DFT results

| crystal | symmetry | functional | result |
|---|---|---|---|
| tetragonal Ca₂Rh₅InGa₂ | P4/mbm | r2SCAN | field gradient Vzz (Ca) 2.65 ×10²¹ V/m²; field gradient's asymmetry (Ca) 0.75; quadrupole coupling size (Ca) 2.61 MHz; highest NQR line (Ca) 0.526 MHz; field gradient Vzz (In) 3.95 ×10²¹ V/m²; field gradient's asymmetry (In) 0.00 |
| K2SnTe3 | Cmce | r2SCAN+rVV10 | field gradient Vzz (Sn) 8.00 ×10²¹ V/m²; field gradient's asymmetry (Sn) 0.37 |
| RbAgS | Cmcm | r2SCAN+rVV10 | field gradient Vzz (S) -8.57 ×10²¹ V/m²; field gradient's asymmetry (S) 0.40; quadrupole coupling size (S) 14.4 MHz; highest NQR line (S) 7.38 MHz |
| orthorhombic La₂Pt₈Ge | Amm2 | r2SCAN | field gradient Vzz (La) 5.48 ×10²¹ V/m²; field gradient's asymmetry (La) 0.57; quadrupole coupling size (La) 27.3 MHz; highest NQR line (La) 5.65 MHz; field gradient Vzz (Ge) 6.65 ×10²¹ V/m²; field gradient's asymmetry (Ge) 0.95 |
| monoclinic CrRh₆Ir₂ | C2/m | r2SCAN | field gradient Vzz (Cr) 1.74 ×10²¹ V/m²; field gradient's asymmetry (Cr) 0.46; quadrupole coupling size (Cr) 6.30 MHz; highest NQR line (Cr) 3.26 MHz |
| monoclinic MgGeSiO₅ | C2/c | r2SCAN | field gradient Vzz (Mg) -3.50 ×10²¹ V/m²; field gradient's asymmetry (Mg) 0.43; quadrupole coupling size (Mg) 16.8 MHz; highest NQR line (Mg) 4.88 MHz; field gradient Vzz (Ge) -10.4 ×10²¹ V/m²; field gradient's asymmetry (Ge) 0.60 |
| trigonal LaScCu₂Si₂ | P-3m1 | r2SCAN | field gradient Vzz (La) -5.42 ×10²¹ V/m²; field gradient's asymmetry (La) 0.00; quadrupole coupling size (La) 27.0 MHz; highest NQR line (La) 5.78 MHz; field gradient Vzz (Sc) -0.09 ×10²¹ V/m²; field gradient's asymmetry (Sc) 0.00 |
| tetragonal bismuth copper oxysulfide | P4/nmm | r2SCAN | field gradient Vzz (S) -0.173 ×10²¹ V/m²; field gradient's asymmetry (S) 0.00; quadrupole coupling size (S) 0.290 MHz; highest NQR line (S) 0.145 MHz |
| monoclinic CaMgGe₂O₆ | C2/c | r2SCAN | field gradient Vzz (Ca) 3.18 ×10²¹ V/m²; field gradient's asymmetry (Ca) 0.62; quadrupole coupling size (Ca) 3.13 MHz; highest NQR line (Ca) 0.645 MHz; field gradient Vzz (Mg) -0.164 ×10²¹ V/m²; field gradient's asymmetry (Mg) 0.68 |
| C11H10N2O5S | P-1 | r2SCAN+rVV10 | field gradient Vzz (S) 6.47 ×10²¹ V/m²; field gradient's asymmetry (S) 0.98; quadrupole coupling size (S) 10.9 MHz; highest NQR line (S) 6.24 MHz |
| cubic LiRaH₃ | Pm-3m | r2SCAN | field gradient Vzz (Li) 0.00 ×10²¹ V/m²; field gradient Vzz (Ra) 0.00 ×10²¹ V/m²; field gradient Vzz (H) 0.074 ×10²¹ V/m²; field gradient's asymmetry (H) 0.00; quadrupole coupling size (H) 0.0051 MHz; highest NQR line (H) 0.0038 MHz |
| orthorhombic CaAgP | Pnma | r2SCAN | field gradient Vzz (P) 5.46 ×10²¹ V/m²; field gradient's asymmetry (P) 0.51 |
| Rb2Zn2O3 | C2/m | r2SCAN | field gradient Vzz (Rb) -7.57 ×10²¹ V/m²; field gradient's asymmetry (Rb) 0.67; quadrupole coupling size (Rb) 24.4 MHz; highest NQR line (Rb) 13.1 MHz; field gradient Vzz (Zn) 6.38 ×10²¹ V/m²; field gradient's asymmetry (Zn) 0.43 |
| trigonal Cs₃MoCl₆ | P-31c | r2SCAN+U+rVV10 | field gradient Vzz (Mo) 0.063 ×10²¹ V/m²; field gradient's asymmetry (Mo) 0.00; quadrupole coupling size (Mo) 0.033 MHz; highest NQR line (Mo) 0.010 MHz; field gradient Vzz (Cl) 10.6 ×10²¹ V/m²; field gradient's asymmetry (Cl) 0.07 |
| monoclinic Sr₂AcNbO₆ | P2₁/c | r2SCAN | field gradient Vzz (Nb) 2.67 ×10²¹ V/m²; field gradient's asymmetry (Nb) 0.98; quadrupole coupling size (Nb) 20.7 MHz; highest NQR line (Nb) 3.16 MHz |
| KAuF6 | R-3m | r2SCAN | field gradient Vzz (K) 0.31 ×10²¹ V/m²; field gradient's asymmetry (K) 0.00; quadrupole coupling size (K) 0.457 MHz; highest NQR line (K) 0.229 MHz; field gradient Vzz (F) 29.0 ×10²¹ V/m²; field gradient's asymmetry (F) 0.07 |
| ScRu2SiC | Cmcm | r2SCAN | field gradient Vzz (Sc) 0.70 ×10²¹ V/m²; field gradient's asymmetry (Sc) 0.09; quadrupole coupling size (Sc) 3.71 MHz; highest NQR line (Sc) 0.795 MHz; field gradient Vzz (Ru) -8.94 ×10²¹ V/m²; field gradient's asymmetry (Ru) 0.42 |
| PtGa2Al | Cmcm | r2SCAN | field gradient Vzz (Ga) -1.93 ×10²¹ V/m²; field gradient's asymmetry (Ga) 0.77; quadrupole coupling size (Ga) 7.97 MHz; highest NQR line (Ga) 4.36 MHz; field gradient Vzz (Al) 4.52 ×10²¹ V/m²; field gradient's asymmetry (Al) 0.83 |
| monoclinic SrLa(BO₃)₂ | C2/c | r2SCAN | field gradient Vzz (Sr) -4.97 ×10²¹ V/m²; field gradient's asymmetry (Sr) 0.74; quadrupole coupling size (Sr) 36.7 MHz; highest NQR line (Sr) 5.83 MHz; field gradient Vzz (La) -9.83 ×10²¹ V/m²; field gradient's asymmetry (La) 0.49 |
| TlVCl3 | P63/mmc | r2SCAN+U+rVV10 | field gradient Vzz (Tl) 5.20 ×10²¹ V/m²; field gradient's asymmetry (Tl) 0.00; field gradient Vzz (V) -0.29 ×10²¹ V/m²; field gradient's asymmetry (V) 0.00; quadrupole coupling size (V) 0.359 MHz; highest NQR line (V) 0.077 MHz |
| EuMo6Se8 | R-3 | r2SCAN | field gradient Vzz (Eu) -11.4 ×10²¹ V/m²; field gradient's asymmetry (Eu) 0.14; quadrupole coupling size (Eu) 248 MHz; highest NQR line (Eu) 74.2 MHz; field gradient Vzz (Mo) -3.29 ×10²¹ V/m²; field gradient's asymmetry (Mo) 0.48 |
| orthorhombic KCu₂TaSe₄ | Ama2 | r2SCAN+rVV10 | field gradient Vzz (K) -0.58 ×10²¹ V/m²; field gradient's asymmetry (K) 0.09; quadrupole coupling size (K) 0.839 MHz; highest NQR line (K) 0.420 MHz; field gradient Vzz (Ta) -6.51 ×10²¹ V/m²; field gradient's asymmetry (Ta) 0.16 |
| triclinic Ba₂Fe₅Ge₄ | P-1 | r2SCAN | field gradient Vzz (Ba) -6.05 ×10²¹ V/m²; field gradient's asymmetry (Ba) 0.36; quadrupole coupling size (Ba) 34.5 MHz; highest NQR line (Ba) 17.6 MHz |
| rhombohedral Ba₂SrTeO₆ | R-3 | r2SCAN | field gradient Vzz (Ba) 3.39 ×10²¹ V/m²; field gradient's asymmetry (Ba) 0.00; quadrupole coupling size (Ba) 19.4 MHz; highest NQR line (Ba) 9.68 MHz; field gradient Vzz (Sr) 1.69 ×10²¹ V/m²; field gradient's asymmetry (Sr) 0.00 |
| Y6ZnTe5 | C2/m | r2SCAN+rVV10 | field gradient Vzz (Zn) 0.50 ×10²¹ V/m²; field gradient's asymmetry (Zn) 0.76; quadrupole coupling size (Zn) 1.48 MHz; highest NQR line (Zn) 0.408 MHz |
| trigonal LiAcPt₂Ge₂ | P-3m1 | r2SCAN | field gradient Vzz (Li) 0.05 ×10²¹ V/m²; field gradient's asymmetry (Li) 0.00; quadrupole coupling size (Li) 0.048 MHz; highest NQR line (Li) 0.024 MHz; field gradient Vzz (Ac) -16.8 ×10²¹ V/m²; field gradient's asymmetry (Ac) 0.00 |
| cubic Zr₆CuZn | Pm-3 | r2SCAN | field gradient Vzz (Zr) 13.9 ×10²¹ V/m²; field gradient's asymmetry (Zr) 0.10; quadrupole coupling size (Zr) 59.1 MHz; highest NQR line (Zr) 17.7 MHz; field gradient Vzz (Cu) 0.00 ×10²¹ V/m²; field gradient Vzz (Zn) 0.00 ×10²¹ V/m² |
| orthorhombic Ca₃Ag₄Ge₄ | Immm | r2SCAN | field gradient Vzz (Ag) -3.68 ×10²¹ V/m²; field gradient's asymmetry (Ag) 0.79 |
| orthorhombic Cu₃O₂(AsO₄) | Cmc2₁ | r2SCAN | field gradient Vzz (As) -3.01 ×10²¹ V/m²; field gradient's asymmetry (As) 0.87; quadrupole coupling size (As) 22.6 MHz; highest NQR line (As) 12.7 MHz |
| Ca3AgSn3 | C2/m | r2SCAN | field gradient Vzz (Ag) 5.96 ×10²¹ V/m²; field gradient's asymmetry (Ag) 0.52 |
| tetragonal Ca₂YSnN | P4/mmm | r2SCAN | field gradient Vzz (Sn) -6.04 ×10²¹ V/m²; field gradient's asymmetry (Sn) 0.00; field gradient Vzz (N) -0.59 ×10²¹ V/m²; field gradient's asymmetry (N) 0.00; quadrupole coupling size (N) 0.294 MHz; highest NQR line (N) 0.220 MHz |
| tetragonal TmAgTe₂ | - | r2SCAN+rVV10 | field gradient Vzz (Ag) 4.48 ×10²¹ V/m²; field gradient's asymmetry (Ag) 0.00; field gradient Vzz (Te) 11.2 ×10²¹ V/m²; field gradient's asymmetry (Te) 0.93 |